3C-gallium phosphide, sulfur–vacancy complex (SP–VGa), minimum-energy configuration at every charge state by DD-r2SCAN (remark: the spin is unsure; not checked against measurements) -> ε(0/-1) − E_v 0.60 eV, pressure derivative of the (0/-1) level position above the valence-band maximum -10 meV/GPa, pressure dependence of the (0/-1) level depth below E_C, d(E_C − E_T)/dP -8 meV/GPa
substitutional Sn on the W site with an adjacent H adatom in freestanding single-layer 2H-WS2 by DFT-HSE06 (remark: the same atoms are lower as another defect; such values missed their lab check) -> ε(+1/0) − E_v 0.36 eV, E_c − ε(+1/0) 2.00 eV, ε(+1/0) − E_vac -5.76 eV, ε(0/-1) − E_v 1.20 eV, E_c − ε(0/-1) 1.16 eV, ε(0/-1) − E_vac -4.91 eV
IGZO [P2/m, no. 10], magnesium–vacancy complex (MgZn–VZn), ordered-cation model, N↑ − N↓ equivalent to 1 μB at q = -1 and 0 μB at q = -2 by DFT-HSE06 (remark: one charge is never the lowest (negative U)) -> ε(-1/-2) − E_v 1.13 eV, E_c − ε(-1/-2) 1.89 eV
trigonal Te [P3121], interstitial Au by DD-RSH-CAM + a hydrogenic model with r2SCAN's band mass (remark: an unsure finite-size correction; a lower state may be missing; spin-orbit coupling matters here, and is left out; less sure for a partly filled d or f shell; this method missed its lab check) -> ε(+1/0) − E_v 0.41 eV, E_c − ε(+1/0) 0.00 eV
ordered Hf0.5Zr0.5O2 [P-1, no. 2], manganese on the hafnium site (MnHf), alloy with an ordered atomic arrangement by DFT-HSE06 (remark: less sure for a partly filled d or f shell; the carriers may be the host's own; a charge may not be stable; the host's gap may be too narrow; this method missed its lab check) -> ε(+3/0) − E_v 0.64 eV, E_c − ε(+3/0) 4.81 eV
silicon-I, arsenic–chlorine complex (As_Si–Cl_i), net magnetization 1 μB (q = +1), 0 μB (q = 0), metastable geometry for q = +1 by DD-r2SCAN (remark: it has rearranged away from the named sites; one charge is never the lowest (negative U)) -> ε(+1/0) − E_v 0.18 eV, E_c − ε(+1/0) 0.97 eV
wurtzite aluminum nitride [P63mc, no. 186], arsenic on the nitrogen site (AsN), M_tot = 2 μ_B at q = +2, M_tot = 1 μ_B at q = +1 by DD-r2SCAN (remark: the spin is unsure) -> ε(+2/+1) − E_v 1.03 eV, E_c − ε(+2/+1) 5.62 eV
4H-silicon carbide, beryllium–fluorine complex (Be_Si–F_i), minimum-energy configuration at every charge state by DFT-r2SCAN (remark: the pair may not be bound; its two charges lie on unlike sites or axes; not checked against measurements) -> ε(-1/-3) − E_v 2.33 eV, pressure derivative of the (-1/-3) level position above the valence-band maximum 4 meV/GPa, pressure dependence of the (-1/-3) level depth below E_C, d(E_C − E_T)/dP -1 meV/GPa
rhombohedral BaTiO3 [R3m], Ag on Ba's site by DFT-HSE06 (remark: less sure for a partly filled d or f shell; the host's gap is unsure) -> ε(+1/-1) − E_v 0.93 eV, E_c − ε(+1/-1) 3.23 eV
beta-silicon nitride, aluminum–silicon complex (AlSi–SiN), N site in a shell of 3 Si, mean radius 1.73 Å, charge states +1 and 0 with net moments of 1 μB and 0 μB respectively by DFT-HSE06 (remark: one charge is never the lowest (negative U); the pair isn't bound at some charges) -> ε(+1/0) − E_v 1.74 eV, E_c − ε(+1/0) 4.03 eV
ordered GeSe0.75S0.25 [P-1, no. 2], antimony on the sulfur site (SbS), alloy with an ordered atomic arrangement by DFT-HSE06 (remark: may be too deep; not checked against measurements) -> ε(0/-1) − E_v 0.35 eV, E_c − ε(0/-1) 1.11 eV
an extra Ti atom in organosilicate glass (SiCOH) with CH2 as a quarter of its bridges, mean over cells' lowest sites by DFT-r2SCAN (remark: not checked against measurements; the glass is a bond-switching model) -> ε(+2/+1) − E_v 1.65 eV, ε(+1/0) − E_v 3.30 eV
silicon carbodiimide nitride [Aea2, no. 41], ruthenium on the silicon site (RuSi) by DD-RSH-CAM (remark: less sure for a partly filled d or f shell) -> ε(+1/0) − E_v 1.79 eV, E_c − ε(+1/0) 5.67 eV, ε(0/-1) − E_v 3.32 eV, E_c − ε(0/-1) 4.14 eV
beta-gallium(III) oxide, zirconium–vacancy complex (ZrGa–VO), Ga site of CN 6 (mean Ga–O 2.00 Å) plus O site of CN 4 (mean O–Ga 2.01 Å), net spin 1 μB at charge +2, 0 μB at charge +1, metastable at charges +2 and +1 by DFT-r2SCAN (remark: one charge is never the lowest (negative U); the pair isn't bound at some charges; this method missed its lab check) -> ε(+2/+1) − E_v 1.46 eV, E_c − ε(+2/+1) 1.56 eV
GaAlSb2 [P-4m2], interstitial H, an ordered alloy by DD-RSH-CAM (remark: a lower state may be missing; spin-orbit coupling matters here, and is left out; this method missed its lab check) -> ε(+1/-1) − E_v 0.47 eV, E_c − ε(+1/-1) 0.69 eV
α-aluminum oxide, nickel on the aluminum site (NiAl), M_tot = 2 μ_B at q = -1, M_tot = 1 μ_B at q = -2 by DFT-r2SCAN (remark: this method missed its lab check) -> ε(-1/-2) − E_v 6.40 eV, E_c − ε(-1/-2) 0.75 eV
monoclinic hafnia, titanium–yttrium complex (TiHf–YHf), minimum-energy configuration at every charge state by DFT-HSE06 (remark: the pair may not be bound; its two charges lie on unlike sites or axes; not checked against measurements) -> ε(-2/-3) − E_v 5.53 eV, pressure derivative of the (-2/-3) level position above the valence-band maximum 34 meV/GPa, pressure dependence of the (-2/-3) level depth below E_C, d(E_C − E_T)/dP -33 meV/GPa
MgAl2O4 spinel [Fd-3m], W on Mg's site by DD-RSH-CAM (remark: spin-orbit coupling matters here, and is left out; less sure for a partly filled d or f shell; the host's gap may be too wide) -> ε(+4/+3) − E_v 3.01 eV, E_c − ε(+4/+3) 6.22 eV, ε(+3/+2) − E_v 3.45 eV, E_c − ε(+3/+2) 5.79 eV, ε(+2/+1) − E_v 5.76 eV, E_c − ε(+2/+1) 3.48 eV
an extra Ni atom in amorphous sp²-bonded BN, mean over cells' lowest sites by DFT-r2SCAN (remark: not checked against measurements; the glass is a bond-switching model; inside a band) -> ε(+2/+1) − E_v -0.02 eV
bixbyite indium(III) oxide [Ia-3, no. 206], ruthenium on the indium site (RuIn), In site in a shell of 6 O, mean radius 2.18 Å, charge states +1 and 0 with net moments of 2 μB and 1 μB respectively by DFT-HSE06 -> ε(+1/0) − E_v 2.47 eV, E_c − ε(+1/0) 0.14 eV
HfSiO4 [I41/amd], Ir on Si's site by DD-RSH-CAM (remark: spin-orbit coupling matters here, and is left out; less sure for a partly filled d or f shell) -> ε(+2/+1) − E_v 2.08 eV, E_c − ε(+2/+1) 6.81 eV, ε(+1/0) − E_v 2.99 eV, E_c − ε(+1/0) 5.90 eV, ε(0/-1) − E_v 4.78 eV, E_c − ε(0/-1) 4.11 eV
ordered GeSe0.25S0.75 [P-1, no. 2], carbon on the germanium site (CGe), ordered alloy, Wyckoff 2i, site coordination 2 S + 1 Se, d_avg = 2.47 Å by r2SCAN+rVV10 with HSE06 band edges (remark: a charge may not be stable) -> ε(+2/+1) − E_v 0.26 eV, E_c − ε(+2/+1) 1.36 eV, ε(+1/0) − E_v 0.73 eV, E_c − ε(+1/0) 0.88 eV, ε(0/-1) − E_v 0.94 eV, E_c − ε(0/-1) 0.68 eV
Al3 N4 Y1 [Cm, no. 8], platinum on the yttrium site (PtY), alloy with an ordered atomic arrangement by DFT-HSE06 (remark: spin-orbit coupling matters here, and is left out; less sure for a partly filled d or f shell; a charge may not be stable; the host's gap may be too narrow) -> ε(-2/-3) − E_v 3.67 eV, E_c − ε(-2/-3) 0.06 eV
Fe_Mo with an adjacent Te vacancy in freestanding single-layer 2H-MoTe2 by dielectric-dependent range-separated hybrid r2SCAN (remark: such values missed their lab check) -> ε(+1/0) − E_v 0.44 eV, E_c − ε(+1/0) 1.47 eV, ε(+1/0) − E_vac -4.96 eV, ε(0/-1) − E_v 1.09 eV, E_c − ε(0/-1) 0.81 eV, ε(0/-1) − E_vac -4.31 eV